{"formula": "Rb2Pt2Cd", "sg": "R-3m", "xc": "r2SCAN+rVV10", "resistivity times mean free path along worst axis [×10⁻¹⁶ Ω m²]": 65.8}
{"formula": "HfInSc3", "sg": "P21/m, No. 11", "xc": "r²SCAN", "resistivity times mean free path along worst axis [×10⁻¹⁶ Ω m²]": 71.8}
{"formula": "Au3InLa2", "sg": "Fmmm, No. 69", "xc": "r²SCAN", "resistivity times mean free path along worst axis [×10⁻¹⁶ Ω m²]": 18.3}
{"formula": "AgLaPdSr", "sg": "Amm2, No. 38", "xc": "r²SCAN", "resistivity times mean free path along worst axis [×10⁻¹⁶ Ω m²]": 19.3}
{"formula": "GeS5Sc6", "sg": "C2/m, No. 12", "xc": "r²SCAN", "resistivity times mean free path along worst axis [×10⁻¹⁶ Ω m²]": 14.2}
{"formula": "La6GeAs2Te3", "sg": "C2/m", "xc": "r2SCAN+rVV10", "resistivity times mean free path along worst axis [×10⁻¹⁶ Ω m²]": 31.2}
{"formula": "Ca2Ni4RhSb3", "sg": "P-4m2, No. 115", "xc": "r²SCAN", "resistivity times mean free path along worst axis [×10⁻¹⁶ Ω m²]": 71.8}
{"formula": "CoIr2Ti", "sg": "P4/mmm, No. 123", "xc": "r²SCAN", "resistivity times mean free path along worst axis [×10⁻¹⁶ Ω m²]": 10.7}